Calculated properties

ordered AlP0.5Sb0.5 (P-4m2), under 4 GPa | SCAN | volume 23 Å³ per atom
B32 LiCd | DFT-PBE | volume 19 Å³ per atom